1. CaSrH2B5O10Cl (P1, No. 1), substitutional Al on the B site (site 5 of 5), site fraction 1/10: r²SCAN cell parameter a 6.534 Å, unit-cell edge length b 6.443 Å, c-axis length 6.777 Å, average of the 4 shortest interatomic distances from the doping site 1.720 Å, per-atom volume change ΔV/V_0 3.400 %
2. Ti5Ge (Cmmm, No. 65): r²SCAN cell parameter a 3.941 Å, unit-cell edge length b 13.02 Å, c-axis length 3.845 Å, calculated density 5.252 g/cm3, ⟨d_NN⟩ 2.754 Å, closest atom–atom distance 2.753 Å
3. Ti3SeO8 (P1, No. 1), substitutional N on the O site (site 3 of 8), site fraction 1/24: HSE06 cell parameter a 5.082 Å, unit-cell edge length b 5.358 Å, c-axis length 6.223 Å, average of the 2 shortest interatomic distances from the doping site 1.923 Å, per-atom volume change ΔV/V_0 0.054 %
4. CuCNS (Cmc21, No. 36): HSE06 cell parameter a 3.882 Å, unit-cell edge length b 6.733 Å, c-axis length 10.94 Å, calculated density 2.824 g/cm3, ⟨d_NN⟩ 1.476 Å, avg. NN distance (S) 1.656 Å; vs experimental value: CuCNS (phase not stated): density 2.85 g/cm³ (described as amorphous powder)
5. Zr2Hf3SSe9 (P3m1, No. 156), substitutional Bi on the Se site (site 1 of 9), site fraction 1/36: r2SCAN+D3(BJ) cell parameter a 3.753 Å, c-axis length 31.07 Å, average of the 3 shortest interatomic distances from the doping site 3.034 Å, per-atom volume change ΔV/V_0 0.732 %
6. ZrZn3 (Pm-3m), W substituting for Zr, 1 in 8: r²SCAN cell parameter a 4.003 Å, average of the 12 shortest interatomic distances from the doping site 2.761 Å, per-atom volume change ΔV/V_0 -2.283 %
7. Zn2GeO4 (I41/amd), In substituting for Ge, 1 in 4: r²SCAN cell parameter a 5.953 Å, c-axis length 8.490 Å, average of the 4 shortest interatomic distances from the doping site 2.045 Å, per-atom volume change ΔV/V_0 3.519 %
8. Cu2LaSi2 (Fmmm, No. 69): r²SCAN cell parameter a 5.882 Å, unit-cell edge length b 5.862 Å, c-axis length 9.877 Å, calculated density 6.283 g/cm3, ⟨d_NN⟩ 2.573 Å, average distance from La to its 16 nearest neighbors 3.203 Å
9. TlScNa2Cl6 (R3, No. 146): r²SCAN cell parameter a 7.004 Å, c-axis length 19.21 Å
10. In2LaKCl6 (R3, No. 146), substitutional Br on the Cl site (site 2 of 2), site fraction 1/18: PBEsol cell parameter a 7.806 Å, c-axis length 19.42 Å, average of the 4 shortest interatomic distances from the doping site 3.119 Å, per-atom volume change ΔV/V_0 0.774 %
11. In5Ag (P4/mmm, No. 123): r²SCAN cell parameter a 3.284 Å, c-axis length 13.54 Å
12. In3SnBi (C2/m): PBEsol (remark: doubtful: the k-mesh, or the interpolation on it, may be too coarse) cell parameter a 11.43 Å, unit-cell edge length b 4.468 Å, c-axis length 10.64 Å
13. V2BeO6 (C2, No. 5), substitutional N on the O site (site 3 of 3), N doping level: 4.17%: r²SCAN cell parameter a 9.195 Å, unit-cell edge length b 3.676 Å, c-axis length 6.291 Å, average of the 3 shortest interatomic distances from the doping site 1.968 Å, per-atom volume change ΔV/V_0 0.767 %
14. D03 GaFe3 (Fm-3m, No. 225), substitutional Ni on the Ga site, Ni doping level: 12.5%: PBEsol cell parameter a 5.661 Å, average of the 8 shortest interatomic distances from the doping site 2.417 Å, per-atom volume change ΔV/V_0 -0.290 %
15. NbZrHfN2 (R3m, No. 160), substitutional B on the N site (next to 3 Hf and 3 Zr), B doping level: 12.5%: r²SCAN cell parameter a 3.210 Å, c-axis length 23.13 Å, average of the 6 shortest interatomic distances from the doping site 2.298 Å, per-atom volume change ΔV/V_0 1.782 %
16. Hf2SeTe3 (P-3m1), Br substituting for Se, 1 in 6: r2SCAN+D3(BJ) cell parameter a 7.824 Å, c-axis length 6.714 Å, average of the 3 shortest interatomic distances from the doping site 2.868 Å, per-atom volume change ΔV/V_0 0.545 %
17. Au3RhCa4 (R-3m, No. 166): r²SCAN cell parameter a 5.027 Å, c-axis length 24.68 Å, calculated density 7.876 g/cm3, ⟨d_NN⟩ 3.005 Å, closest atom–atom distance 2.981 Å
18. Ga5Mn2 (P4/mbm, No. 127): r²SCAN cell parameter a 8.800 Å, c-axis length 2.693 Å, calculated density 7.302 g/cm3, ⟨d_NN⟩ 2.625 Å, closest atom–atom distance 2.603 Å; vs experimental value: a = 8.8, c = 2.69 Å (κ, Hg5Mn2 type)
19. Nb4VSi3 (C2/c): r²SCAN cell parameter a 11.12 Å, unit-cell edge length b 9.956 Å, c-axis length 4.943 Å
20. MgC2 (P42/mnm, No. 136), substitutional Be on the C site, site fraction 1/32: HSE06 cell parameter a 4.020 Å, c-axis length 4.866 Å, average distance from the dopant site to its nearest neighbor 1.640 Å, per-atom volume change ΔV/V_0 2.849 %
21. Ag7Pd3 (P-1, No. 2), substitutional Zn on the Ag site (site 3 of 4), site fraction 1/21: r²SCAN cell parameter a 4.065 Å, unit-cell edge length b 5.691 Å, c-axis length 7.563 Å, average of the 12 shortest interatomic distances from the doping site 2.812 Å, per-atom volume change ΔV/V_0 -0.608 %
22. MgBa2O3 (C2/c, No. 15): HSE06 cell parameter a 5.925 Å, unit-cell edge length b 11.39 Å, c-axis length 12.56 Å, calculated density 5.443 g/cm3, ⟨d_NN⟩ 2.195 Å, lattice angle β of the conventional cell 92.90 deg
23. cation-ordered rock-salt NbLi3O4, substitutional Y on the Nb site, site fraction 1/4: r²SCAN cell parameter a 8.513 Å, average of the 3 shortest interatomic distances from the doping site 2.176 Å, per-atom volume change ΔV/V_0 4.234 %
24. A15 RhCr3 (Pm-3n, No. 223): PBEsol cell parameter a 4.573 Å; vs experimental value: a = 4.674 Å (A15, annealed at 1020 C for 450 h)
25. Al3As2Sb (Pm): r²SCAN cell parameter a 7.165 Å, unit-cell edge length b 4.133 Å, c-axis length 10.11 Å
26. CuY3 (P4/mmm, No. 123), substitutional Au on the Cu site, Au doping level: 12.5%: r²SCAN cell parameter a 3.495 Å, c-axis length 8.982 Å, average of the 8 shortest interatomic distances from the doping site 3.046 Å, per-atom volume change ΔV/V_0 0.713 %
27. RuW2Se4 (P-1, No. 2): r²SCAN cell parameter a 6.688 Å, unit-cell edge length b 6.694 Å, c-axis length 6.843 Å
28. GaCrMg14 (P-6m2, No. 187): r²SCAN cell parameter a 6.286 Å, c-axis length 10.03 Å
29. ZnCoHfSc (P4mm, No. 99), substitutional Zr on the Hf site, Zr doping level: 25%: PBEsol cell parameter a 3.172 Å, c-axis length 6.523 Å, average of the 13 shortest interatomic distances from the doping site 2.909 Å, per-atom volume change ΔV/V_0 0.342 %
30. YRhAl4Ge2 (R-3m): r²SCAN cell parameter a 4.096 Å, c-axis length 31.60 Å
31. Al5Ni3PtRu (P4mm, No. 99), substitutional Fe on the Al site (site 2 of 5), site fraction 1/20: r²SCAN cell parameter a 2.980 Å, c-axis length 14.19 Å, average of the 14 shortest interatomic distances from the doping site 2.669 Å, per-atom volume change ΔV/V_0 -0.088 %
32. Ti3Ta2Al2C3 (R3m), Zn substituting for Al (next to 6 Al, 3 Ta and 3 Ti), 1 in 8: r²SCAN cell parameter a 3.087 Å, c-axis length 48.62 Å, average of the 12 shortest interatomic distances from the doping site 2.969 Å, per-atom volume change ΔV/V_0 0.028 %